tetragonal Ga2Ru4Sc3Hf3 (space group I4/mmm, #139) | WC | electronic density of states near the Fermi level (within about 0.4 eV) 0.344 states/eV per atom
monoclinic Al3WTi2 (space group P2/m, #10) | DFT (PBEsol) | cell volume per atom 15.4 Å3/atom